Computed values

compound & symmetry & case & functional & remark & result \\
\hline
low-density amorphous InGaZnO$_{4}$ (5.24 g/cm³) & - & O atom (bonded to 3 In; 3.95 Å from the defect) at interstitial H (charge -1; as a hydroxyl; nearest metals Zn at 2.4 Å, Zn at 2.4 Å, Ga at 2.6 Å, In at 2.9 Å and In at 3.5 Å) & HSE06 on r2SCAN geometries & such values missed their lab check; a learned potential made the glass; it may ionize in a larger cell; metals trap two of the electrons, and in HSE06 such forms are almost never as stable as charge +1 & ¹⁷O QCC (C_Q) 4.85 MHz \\
F_ad on the Al-terminated RuAl(100) slab already bearing 5.6 CH$_{3}$ adsorbates per nm² & - & lateral cell area: 1.07 nm² & r2SCAN+rVV10//rev-vdW-DF2 & the same calculation in rev-vdW-DF2 missed its lab check on clean surfaces & E$_{ads}$ (negative if bound) -5.35 eV; ΔE$_{ads}$ relative to the clean surface (positive = weaker adsorption) 0.36 eV \\
gaseous Ru(CO)2 & - & name: dicarbonylruthenium & ωB97M-V//ωB97X-D3(BJ) & not checked against measurements; unsure, as CCSD(T) disagrees & adiabatic ionisation potential (AIP) 7.21 eV \\
gas-phase dissociation ZrCl(NMe2) → ZrCl + NMe2 & - & - & PBE0-D3(BJ)//ωB97X-D3(BJ) & not checked against measurements; a ground state's spin is unsure & BDE(0 K) 3.91 eV \\
a-SiC:H with 42 at.% H (modeled as Si$_{40}$C$_{44}$H$_{60}$) & - & one CO2 molecule, lowest-energy site in one cell, centered 2.15 Å from the nearest atom of the pristine glass, shortest contact O–H 2.11 Å & r2SCAN on r2SCAN+rVV10 geometries & not checked against measurements; the glass is a bond-switching model; for the intact gas, which may also react with the glass & E$_{sol}$ (vs. free gas, < 0 if bound) 0.48 eV \\
gas-phase ion-pair formation e⁻ + PbMe → Pb⁺ + CH3⁻ + e⁻ & - & - & ωB97M-V//ωB97X-D3(BJ) & not checked against measurements & thermochemical threshold at 0 K 8.50 eV \\
amorphous In-Ga-Zn oxide (In:Ga:Zn = 3:1:2) & - & In atom (bonded to 6 O at 2.09 to 2.35 Å), defect-free, quenched sample 7 & HSE06 on r2SCAN geometries & such values missed their lab check, which had only other elements; a learned potential made the glass & ¹¹⁵In nuclear quadrupole coupling constant (C_Q) -297 MHz \\
amorphous SiO$_{2}$ with a surface OH density of 4.1 nm⁻² & - & Si atom (in C3H9OSi; bonded to O and 2 C, and to O of the surface) of the adsorbed product of the step O-H* + SiMe3(OMe) → O-SiMe2(OMe)* + CH4, adsorbed at a surface density of 0.69 × 10¹⁴ per cm² & PBEsol ΔSCF on r2SCAN+rVV10 geometries & not checked against measurements; one small patch, and a learned potential made the glass; the surface is metastable, as it has a lower form; the product may have lower forms & core-level Si 2p3/2 binding-energy shift (relative to Si bonded to O and 3 C in gaseous SiMe3(OMe)) 0.96 eV \\
the reaction CCCCC* → CCC* + C2* on Si-terminated NbSi2(10-12) & - & - & harmonic transition-state theory on r2SCAN+rVV10//rev-vdW-DF2 & the same calculation in rev-vdW-DF2 missed its lab check on barriers; the surface itself rearranges & log10 of the forward rate coefficient in s⁻¹ at 200 °C 1.9; log10 of the forward rate coefficient in s⁻¹ at 300 °C 3.9; log10 of the forward rate coefficient in s⁻¹ at 400 °C 5.3; lg(k$_{rev}$/s⁻¹) at 300 °C, site-normalised, unit coverages -0.6 \\
B$_{4}$C & Cm, #8 & interstitial Zn & HSE06 & - & nearest-neighbour distance d$_{NN}$ of Zn (neighbour: B), charge +2 2.00 Å; nearest-neighbour distance d$_{NN}$ of Zn (neighbour: B), charge 0 1.94 Å; nearest-neighbour distance d$_{NN}$ of Zn (neighbour: B), charge -2 1.95 Å \\
Mo(CH$_{2}$CHCHCH$_{2}$)$_{3}$* → Mo(CH$_{2}$CHCHCH$_{2}$)$_{2}$(CH$_{2}$CHCHCH)* + H* on Mo(110) & - & - & rev-vdW-DF2 & this method missed its lab check; the barrier may be far too high, as the path may not begin at the reactant's lowest pose & reaction barrier measured from the adsorbed reactant 3.82 eV; saddle-point energy with respect to the gaseous reactant -2.39 eV \\
corundum-type Ga$_{2}$O$_{3}$ & - & interstitial F & r2SCAN & - & nearest-neighbour distance d$_{NN}$ of F (neighbour: Ga), charge +3 1.89 Å; nearest-neighbour distance d$_{NN}$ of F (neighbour: Ga), charge +1 1.91 Å; nearest-neighbour distance d$_{NN}$ of F (neighbour: Ga), charge -1 1.89 Å \\
monoclinic HfO2 & P21/c & C on O's site, charge +4, on the O site with 3 Hf at 2.04 to 2.14 Å & r2SCAN & such values missed their lab check & initial-state shift in O 1s core-electron binding energy (ΔCEBE) from its perfect-crystal value, for a single atom 4.5 Å from the defect center 1.05 eV \\
Pca2₁ ZrO$_{2}$ with 6.25% Ce on the cation sites & - & single-domain (001) epitaxial film at -2% in-plane biaxial strain, single Zr$_{30}$Ce$_{2}$O$_{64}$ SQS, 1 ∥ long axis, 3 ∥ polarization defined relative to the fluorite phase & r2SCAN & not checked against measurements & piezoelectric stress coefficient e$_{33}$ -0.86 C/m²; piezoelectric stress coefficient e$_{31}$ -0.95 C/m²; piezoelectric stress coefficient e$_{32}$ -1.92 C/m²; piezoelectric stress coefficient e$_{15}$ -0.05 C/m²; piezoelectric stress coefficient e$_{24}$ 0.86 C/m² \\
lone Mo adatom at a square-microfaceted A step on Cu(111) & - & - & transition-state theory on r2SCAN+rVV10 & this method missed its lab check on barriers; the adatom is metastable, as it's lower once it enters or rearranges the surface; the prefactor is assumed, and may be tenfold off & interlayer mass-transport rate per path, exchange mechanism, downward, at 25 °C 790000 s⁻¹; interlayer mass-transport rate per path, exchange mechanism, downward, at 100 °C 1.3e+07 s⁻¹; interlayer mass-transport rate per path, exchange mechanism, downward, at 250 °C 3.4e+08 s⁻¹; interlayer mass-transport rate per path, exchange mechanism, downward, at 400 °C 2.1e+09 s⁻¹ \\
NH$_{3}$ on the 2×1 Ge(100) surface, each dimer half SH- and half H-terminated, with the SH ends all on one side of the row & - & non-dissociative adsorption, θ = 0.78 nm⁻² & r2SCAN+rVV10 & - & surface deformation energy 0.08 eV; molecular deformation energy on adsorption 0.00 eV; interaction energy between the deformed adsorbate and the deformed surface -0.51 eV; change in nonlocal dispersion energy on adsorption -0.10 eV; adsorption-induced change in zero-point energy 0.07 eV; highest harmonic wavenumber of the adsorbate 3585 1/cm \\
titanium at the coincidence-lattice interface of molybdenum (110) with the nitrogen-terminated (0001) face of WC-type TaN & - & solute coverage 1 atom per 1.05 nm², 15:14 coincidence cell, 0.4° rotation, TaN strained 1.4% and -0.7% & PBEsol & the same calculation in r2SCAN missed its lab check; an idealized interface, with no sites tried inside the TaN; the fracture surfaces are metastable & free-surface minus interface segregation energy per solute atom (Rice-Wang, negative = embrittling), with the solute on the Mo fracture surface 0.70 eV \\
[Cu(H$_{2}$NSO$_{3}$)(H$_{2}$O)$_{5}$]+ (solvent: water) & - & octahedral, doublet, ligand bound by 1 amide N; ligand, in any protonation state: sulfamate & B3LYP-D4/C-PCM with no outer waters & - & harmonic wavenumber of the highest-frequency mode 3842 1/cm \\
Ti adatom on free-standing monolayer h-BN & - & - & r2SCAN+rVV10 with spin–orbit coupling & such values missed their lab check & double donor level (2+/1+) above E$_{v}$ -1.64 eV; vacuum-referenced (+2/+1) charge transition level -7.68 eV; donor level (1+/0) above E$_{v}$ 1.83 eV; vacuum-referenced (+1/0) charge transition level -4.21 eV \\
gas-phase dissociation CuCl(py)⁻ → CuCl⁻ + pyridine & - & py: pyridine & ωB97M-V//ωB97X-D3(BJ) & not checked against measurements & D(0 K) 1.39 eV \\
a shorted capacitor of polar (Pca21) Hf0.5Zr0.5O2 (001) between Ti-ended TiN(111) electrodes & - & 8 cation planes thick, ordered alloy, rock-salt TiN strained to fit the film, abrupt single-domain model, polarization counted from cubic fluorite, with 1/2 O added for each outermost cation at its top interface, polarized away from the top interface & RPBE on r2SCAN+rVV10 geometries & not checked against measurements; the film became distorted at an interface; the reference film became distorted at an interface; includes any change in the interface's reconstruction & excess-oxygen formation energy at the initially stoichiometric interface (uncorrected, chemical potential set by O$_{2}$ at 0 K) -4.79 eV per O added \\
Si$_{0.5}$Ge$_{0.5}$(100)-2×1 capped with one H per dimer atom & - & etch step (*Ge)2(*SiH)GeH + HF(g) → (*Ge)(*SiH)GeHF + *GeH (HF breaking the Ge-Ge back bond), A = 1.22 nm² per surface cell & transition-state theory on RPBE//r2SCAN+rVV10 & r2SCAN+rVV10 missed its lab check on barriers; one random arrangement of the alloy & log10(rate/s⁻¹) per free site, from the gas at 1 Torr and 25 °C -24.2; log10(rate/s⁻¹) per free site, from the gas at 1 Torr and 250 °C -12.4; log10(rate/s⁻¹) per free site, from the gas at 1 Torr and 600 °C -6.1 \\
an isolated pair of neutral Li and C atoms & - & lowest electronic state found, relative to the separate atoms & scalar-relativistic MP2 & not checked against measurements & pair interaction energy at an interatomic distance of 0.6 Å 36.28 eV; pair interaction energy at an interatomic distance of 0.7 Å 23.41 eV; pair interaction energy at an interatomic distance of 0.8 Å 15.97 eV; pair interaction energy at an interatomic distance of 0.9 Å 11.04 eV; pair interaction energy at an interatomic distance of 1 Å 7.458 eV; pair interaction energy at an interatomic distance of 1.1 Å 4.816 eV \\
Hf & P6$_{3}$/mmc, #194 & H interstitial migration, tunnelling ignored, orientation not specified & r2SCAN + harmonic transition-state theory & this method missed its lab check on activation energies & ratio of the diffusion coefficient of deuterium to that of hydrogen at 100 °C 0.80; ratio of the diffusion coefficient of deuterium to that of hydrogen at 400 °C 0.79; ratio of the diffusion coefficient of deuterium to that of hydrogen at 800 °C 0.75 \\